Simulation summary

[r2SCAN+rVV10] freestanding ZrO2 membrane with (011) faces and 8 cation layers, derived from the antipolar orthorhombic Pbca polymorph, indexed on a 10.1 × 5.3 × 5.1 Å cell, with 3 H2O taken up on each face per 74 Å² cell (remark: not checked against measurements; sensitive to the arrangement of H): mean cation Bader charge in cation layer 1 (counted from the face with the higher vacuum level) = 2.66 e, mean cation Bader charge in cation layer 2 (counted from the face with the higher vacuum level) = 2.68 e, mean cation Bader charge in cation layer 3 (counted from the face with the higher vacuum level) = 2.68 e, mean cation Bader charge in cation layer 4 (counted from the face with the higher vacuum level) = 2.68 e, mean cation Bader charge in cation layer 5 (counted from the face with the higher vacuum level) = 2.68 e, mean cation Bader charge in cation layer 6 (counted from the face with the higher vacuum level) = 2.68 e